formula; system; method; remark; result
model SiOCH: methylated a-SiO2, 2.8 Si-CH3 nm⁻², 1.4 OH nm⁻²; reaction O-H* + Ru(EtCp)2 → O-Ru(EtCp)* + EtCpH (Ru(EtCp)2 = bis(ethylcyclopentadienyl)ruthenium), 1.45 nm² cell; optB88-vdW//r²SCAN+rVV10; "not checked against measurements; one patch of a glass that a learned potential made; the slab may have a lower form"; "E(adsorbed products) − E(separated reactants) -0.14 eV; ΔE_rxn (separated reactants → separated products) 1.57 eV; energy cost of desorbing the volatile by-product 1.71 eV"
reduced-density amorphous InGaZnO4 (ρ = 5.53 g cm⁻³); "Ga atom (bonded to 4 O; to 5 O without the defect; 2.21 Å from the defect) at an O vacancy (charge +2; the missing O was bonded to 1 In, 2 Ga and 1 Zn; nearest metals Ga at 2.1 Å, Ga at 2.2 Å, In at 2.5 Å, Zn at 2.8 Å and Ga at 3.7 Å)"; r2SCAN; "such values missed their lab check; a learned potential made the glass; the sign means little, as η is near 1"; "C_Q(⁷¹Ga) 14.4 MHz; quadrupole asymmetry parameter η 0.92"